First-principles data

compound	space group	system	functional	result
Ge₃Si	P2₁/m	neutral v_Ge center (site 1 of 3), under +2% of biaxial strain in the (001) plane ({10-10} on the underlying hexagonal axes), 32-atom cell, Ge-rich	MACE-MPA-0 (machine-learned potential)	E_f 2.3 eV
Gd₂OS₂	P2₁/c	(010) facet, 10.4 Å film	HSE06 hybrid DFT	ionisation energy 6.2 eV
HfZrPtSe6	Cm	-	optB86b-vdW	computed direct band gap 0.661 eV
LaPd2Ga	R-3m	-	OFR2	density of electronic states g(E) within roughly 0.2 eV on either side of the Fermi level 0.532 states/eV per atom; mean Fermi velocity ⟨v_F⟩ 5.270 10⁵ m/s